Calculated properties

r2SCAN+rVV10 predicts that a slab model of the orthorhombic Pbcn Hf0.5Zr0.5O2 (101) surface (free-standing, 8 cation layers) (cations ordered in alternating Hf and Zr planes, 3 H2O added to each face of the 41 Å² surface cell, Miller indices for a 4.9 × 5.7 × 5.2 Å cell) (remark: not checked against measurements; sensitive to the arrangement of H) has a magnitude of the difference between its faces' vacuum levels of 0.01 eV.

LDA on r2SCAN+rVV10 geometries gives a free-standing (100) film of 8 cation layers cut from anatase (I41/amd) TiO2 (2×1 cell, with 4 NH3 taken up on each face per 72 Å² cell) (remark: not checked against measurements; sensitive to the arrangement of H) a magnitude of the difference between its faces' vacuum levels of 0.00 eV.

PBEsol on r2SCAN+rVV10 geometries gives a freestanding polar orthorhombic (Pmn2_1) HfO2 (100) slab with 8 cation layers (2 adsorbed H2O per face per 39 Å² surface unit cell, indices based on a 3.4 × 5.1 × 3.8 Å unit cell) (remark: not checked against measurements; sensitive to the arrangement of H) a magnitude of the difference between its faces' vacuum levels of 0.01 eV.

r2SCAN+rVV10 predicts that an unsupported 10-cation-layer slab model of the rutile (P42/mnm) GeO2 (001) surface (2×2 slab, coverage of 4 H2O per 78 Å² on each face) (remark: not checked against measurements; sensitive to the arrangement of H) has a magnitude of the difference between its faces' vacuum levels of 0.00 eV and a change in ionisation energy from the bare film (from the bulk band edge, mean of both faces) of -0.75 eV.

LDA on r2SCAN+rVV10 geometries gives an unsupported (100) film of bct (P42/mnm) AlN, 6 cation layers thick (planes indexed in a 5.3 × 5.3 × 3.1 Å lattice, (2×1) surface mesh, loading of 2 H2O/33 Å² on each face) (remark: not checked against measurements; sensitive to the arrangement of H) a magnitude of the difference between its faces' vacuum levels of 0.00 eV.

LDA on r2SCAN+rVV10 geometries gives a free-standing (100) film of 6 cation layers cut from rutile (P42/mnm) SnO2 (2×1 cell, with 2 NH3 taken up on each face per 30 Å² cell) (remark: not checked against measurements; sensitive to the arrangement of H) a magnitude of the difference between its faces' vacuum levels of 0.02 eV.

HSE06 on r2SCAN+rVV10 geometries predicts that a T-phase (P42/nmc) ZrO2 (001) film with 6 layers of metal ions and vacuum on both sides (1 adsorbed NH3 per face per 26 Å² surface unit cell, indices based on a 3.6 × 3.6 × 5.2 Å unit cell) (remark: not checked against measurements; the film left that phase as it relaxed, and what it became depends on the search; sensitive to the arrangement of H) has a magnitude of the difference between its faces' vacuum levels of 0.00 eV.